At the PBEsol level, Y2NBi [P4/nmm] shows an average DOS within approximately ±0.2 eV of the Fermi level of 0.111 states/eV per atom, a Voigt–Reuss–Hill shear modulus of 33.03 GPa, an E_VRH of 86.67 GPa, a C11 of 129.5 GPa, a C12 of 105.7 GPa and a C13 of 25.17 GPa.
At the r2SCAN level, Ti2CuB2 [Cmmm] shows an average DOS within approximately ±0.2 eV of the Fermi level of 0.382 states/eV per atom, a directionally averaged bare plasma frequency of 3.924 eV and a product of resistivity and electron mean free path, averaged over directions of 13.98 10⁻¹⁶ Ω m².
At the WC level, Sc2ZnIn [Fm-3m] shows an average DOS within approximately ±0.2 eV of the Fermi level of 0.815 states/eV per atom and an average vF of 2.634 10⁵ m/s.
At the HSE12s level, TaNbV3 [Cm] shows an average DOS within approximately ±0.2 eV of the Fermi level of 0.996 states/eV per atom.
At the r2SCAN+D3(BJ) level, orthorhombic Cu2GeSe3 [Imm2] (-1% biaxial strain in the (001) plane) shows an average DOS within approximately ±0.2 eV of the Fermi level of 0.118 states/eV per atom.
According to PBEsol, AgO (silver monoxide) [P42/mmc] has an average DOS within approximately ±0.2 eV of the Fermi level of 0.439 states/eV per atom, an average vF of 3.603 10⁵ m/s, a directionally averaged bare plasma frequency of 3.408 eV, an intraband plasma energy for polarisation parallel to the basal plane of 3.019 eV, a c-axis unscreened plasma energy of 4.075 eV and a product of resistivity and electron mean free path, averaged over directions of 16.95 10⁻¹⁶ Ω m².
At the PBEsol level, LaCoP [I41md] shows an average DOS within approximately ±0.2 eV of the Fermi level of 0.995 states/eV per atom.
According to r2SCAN, Sr2MgAl [P4mm] (remark: doubtful) has an average DOS within approximately ±0.2 eV of the Fermi level of 0.746 states/eV per atom.
According to PBEsol+D3(BJ), Sr3CuAg2As3 [R32] (-1% isotropic strain within the (10-10) plane) has an average DOS within approximately ±0.2 eV of the Fermi level of 0.185 states/eV per atom.
According to r2SCAN+SOC, PdIn2 [I4/mcm] (remark: doubtful) has an average DOS within approximately ±0.2 eV of the Fermi level of 0.355 states/eV per atom.
At the PBEsol level, ordered Sn0.375Ge0.375Si0.25 [R3m] shows an average DOS within approximately ±0.2 eV of the Fermi level of 0.180 states/eV per atom.
At the r2SCAN level, HfTa2N [P4/nmm] (at 4 GPa) shows an average DOS within approximately ±0.2 eV of the Fermi level of 0.610 states/eV per atom.
According to LDA, NiRh4Al5 [P4/m] has an average DOS within approximately ±0.2 eV of the Fermi level of 0.415 states/eV per atom.
According to r2SCAN+D3(BJ)-ATM, ZrRhPdCu [Pmmm] has an average DOS within approximately ±0.2 eV of the Fermi level of 0.206 states/eV per atom and an average vF of 4.019 10⁵ m/s.
According to PBEsol, Mg2CoSn [P63/mmc] has an average DOS within approximately ±0.2 eV of the Fermi level of 0.571 states/eV per atom, a Voigt–Reuss–Hill shear modulus of 44.80 GPa, an E_VRH of 113.2 GPa, a C11 of 161.8 GPa, a C12 of 85.50 GPa and a C13 of 36.46 GPa.
At the PBEsol level, YZrIn [P63/mmc] shows an average DOS within approximately ±0.2 eV of the Fermi level of 1.418 states/eV per atom, a Voigt–Reuss–Hill shear modulus of 35.34 GPa, an E_VRH of 92.32 GPa, a C11 of 124.6 GPa, a C12 of 76.26 GPa and a C13 of 36.84 GPa.